DFT-LDA gives neutral interstitial sulfur (S_i) in monoclinic KTaS5 (potassium tantalum sulfide) in #14 (56-atom cell, μ_i = μ_i(pure element)) (remark: doubtful: it includes the strain energy of another functional's geometry) a defect formation enthalpy ΔH_f of 0.0 eV.
DFT-LDA predicts that a neutral sulfur monovacancy (V_S) (3-fold site) in monoclinic CdHg2S3 (cadmium mercury sulfide) in #5 (24-atom cell, μ_i = μ_i(pure element)) (remark: doubtful: it includes the strain energy of another functional's geometry) has a defect formation enthalpy ΔH_f of 1.7 eV.
MACE-MPA-0+D3(BJ) (machine-learned potential) gives a neutral Ba vacancy (9-fold site) in Ba2MgP2 in Cmc21 (30-atom cell, from the pure elements) a defect formation enthalpy ΔH_f of 3.7 eV.
GGA-PBEsol predicts that a neutral Ni vacancy in Y5NiPb3 in P63/mcm (36-atom cell, from the pure elements) has a defect formation enthalpy ΔH_f of 0.3 eV.
r2SCAN+D3(BJ) predicts that neutral helium at an interstitial site (He_i) in monoclinic Sr2Bi2O2Te3 in #12 (27-atom cell, μ_i = μ_i(pure element)) has a defect formation enthalpy ΔH_f of 0.7 eV.
GGA-PBEsol gives a neutral silicon monovacancy (V_Si) in tetragonal CaPd2GeSi in #129 (40-atom cell, μ_i = μ_i(pure element)) a defect formation enthalpy ΔH_f of 2.1 eV.
GGA-PBEsol predicts that a neutral Ga vacancy (site 1 of 6) in InGa6Sb7 in P1 (28-atom cell, from the pure elements) has a defect formation enthalpy ΔH_f of 1.9 eV.
r2SCAN+rVV10 predicts that a neutral fluorine monovacancy (V_F) in trigonal CoS2O6F2 in #147 (33-atom cell, μ_i = μ_i(pure element)) has a defect formation enthalpy ΔH_f of 4.0 eV.
GGA-PBEsol predicts that a neutral magnesium-on-zirconium antisite defect (Mg_Zr) (next to 4 Mg, 2 Sc and 6 Zr) in orthorhombic MgScZr2 intermetallic in #25 (32-atom cell, μ_i = μ_i(pure element)) has a defect formation enthalpy ΔH_f of 0.3 eV.
N12 predicts that neutral interstitial aluminum (Al_i) in orthorhombic Ga3Al4As6Sb in #44 (28-atom cell, μ_i = μ_i(pure element)) has a defect formation enthalpy ΔH_f of 2.5 eV.
r2SCAN+D3(BJ)+SOC gives a neutral tantalum-on-hafnium antisite defect (Ta_Hf) (site 2 of 2) in trigonal Hf3Ta2NbC6 (hafnium tantalum niobium carbide) in #164 (36-atom cell, μ_i = μ_i(pure element)) (remark: doubtful: it includes the strain energy of another functional's geometry) a defect formation enthalpy ΔH_f of 1.0 eV.
mBEEF gives a neutral arsenic monovacancy (V_As) (site 1 of 4) in orthorhombic In2GaAs2Sb in #25 (24-atom cell, μ_i = μ_i(pure element)) (remark: doubtful: it includes the strain energy of another functional's geometry) a defect formation enthalpy ΔH_f of 2.7 eV.
HSE06 hybrid DFT gives a neutral hafnium monovacancy (V_Hf) (3-fold site) in hexagonal Hf3SnN2 (hafnium tin nitride) in #194 (36-atom cell, μ_i = μ_i(pure element)) (remark: doubtful: it includes the strain energy of another functional's geometry) a defect formation enthalpy ΔH_f of 2.2 eV.
r2SCAN+D3(BJ) predicts that a neutral nitrogen monovacancy (V_N) (site 3 of 8) in monoclinic In2GaAl5N8 (indium gallium aluminum nitride) in #8 (32-atom cell, μ_i = μ_i(pure element)) (remark: doubtful: it includes the strain energy of another functional's geometry) has a defect formation enthalpy ΔH_f of 4.9 eV.
PET-OMat-S (machine-learned potential) gives a neutral boron monovacancy (V_B) (site 1 of 5) in monoclinic InB5N4As2 in #8 (36-atom cell, μ_i = μ_i(pure element)) a defect formation enthalpy ΔH_f of 0.6 eV.
DFT-LDA predicts that neutral interstitial copper (Cu_i) in trigonal RuCu3Al6 intermetallic in #156 (40-atom cell, μ_i = μ_i(pure element)) (remark: doubtful: it includes the strain energy of another functional's geometry) has a defect formation enthalpy ΔH_f of -0.4 eV.